Calculated properties

crystal, symmetry, system, theory, remark, result
zinc-blende GaAs, F-43m, "interstitial Ta, net spin 2 μB at charge +1 and 1 μB at charge 0", HSE06, such values missed their lab check, "E(q = +1, Req of q = 0) − E(q = +1, Req of q = +1) 0.21 eV; Huang–Rhys factor S for relaxation in charge state +1 from the geometry of charge state 0 18; energy of the effective phonon mode at charge +1, 1D configuration coordinate for the +1/0 transition 11 meV; E(q = 0, Req of q = +1) − E(q = 0, Req of q = 0) 0.19 eV; Huang–Rhys factor S for relaxation in charge state 0 from the geometry of charge state +1 15; energy of the effective phonon mode at charge 0, 1D configuration coordinate for the +1/0 transition 12 meV"
Ru2Al3, I4/mmm, "free-standing 0.92 nm diameter [100] nanowire, 15 atoms per repeat, as Al9Ru6", RPBE on rescaled r2SCAN geometries, this method missed its lab check on elements' work functions, WF 4.11 eV